{"formula": "monoclinic Ba4NbS8Sb", "sg": "C2/m", "case": "+2.4% [010] uniaxial strain, lateral dimensions fixed", "xc": "DFT-PBE", "remark": "doubtful: the k-mesh, or the interpolation on it, may be too coarse", "average nearest-neighbour interatomic distance [angstrom]": 2.697, "shortest bond length from Ba to its first coordination sphere [angstrom]": 3.019, "maximum first-shell bond length around barium [angstrom]": 3.781}